DFT results

[rev-vdW-DF2] α-cristobalite SiO2(101) with 4.9 single silanols per nm², band of the Mo-C stretch of CH2 bonded to C and Mo (one mode per cell) at the reacting site after the step O-MoCl4* + AlEt3 → O-MoEtCl3* + AlEt2Cl (earlier: MoCl5 binds at O-H and loses Cl as HCl), 1.6 nm² cell (remark: the product may have lower forms): average interatomic distance in the bonds that stretch = 2.111 Å